Computed values

[LDA] anatase TiO2 with 2 Bi for Ti and 1 O vacancy in 8 formula units, lowest arrangement found, stress-free, space group P-1, the ideal anatase cell's axes a ≤ b (remark: not checked against measurements; the anatase cell is probably only metastable): lattice constant a = 3.709 Å, lattice parameter b = 3.821 Å, unit cell parameter c = 10.369 Å, formula unit volume Vfu = 36.62 Å3, largest absolute difference between a cell angle and 90° = 4.5 degrees
[HSE06 (partly with r2SCAN force constants) + T-matrix and Boltzmann transport] GaP, O-on-P substitution, q = -1, defect density 1×10²⁰ cm⁻³, without phonon-carrier scattering (remark: the same calculation in r2SCAN missed its lab check on dopants that give free carriers; the defect's scattering is probably a little low; from a small supercell, whose images affect the defect strongly): lattice thermal conductivity reduction at 300 K = 66 %, Δ(1/κ) at 300 K = 17 m K/kW
[LAK on r2SCAN geometries] amorphous In-Ga-Zn-O (In:Ga:Zn = 2:1:2), O atom (bonded to 2 In and 1 Zn at 2.02 to 2.14 Å), melt-quench model no. 2, without defects (remark: such values missed their lab check; a learned potential made the glass): ¹⁷O quadrupolar coupling constant C_Q = 5.16 MHz
[r2SCAN+rVV10] cluster of 5 Rh atoms on α-cristobalite SiO2(101) with 4.9 surface Cl per nm², putative global minimum, unreacted with the surface (remark: this method missed its lab check; may include a change of the surface itself; rests on an intact structure that is metastable against reacting with the surface): Eb = [n E_adatom/slab − E_cluster/slab − (n − 1) E_slab]/n = 1.59 eV, ΔE for detaching one adatom to infinite separation on the surface = 2.44 eV, E_f/atom, referenced to the bulk metal = 2.75 eV, binding energy per atom relative to free atoms (positive = bound) = 3.04 eV, energy required to break up into separate 3- and 2-atom clusters on the surface = 4.44 eV